DFT results

Zr on the Al site in alpha-aluminum(III) oxide was studied in HSE06 hybrid DFT, where its 300 K emission peak width (FWHM) for capture of a VBM hole by the 0 charge state equals 0.79 eV.

Within HSE06 hybrid DFT, the (110) surface plane of Cu3In3SiSe8 (#81) (outermost layer 2 Se, subsurface CuInSi, from the bulk band edges) is found to have a valence band maximum below the vacuum level of 5.8 eV.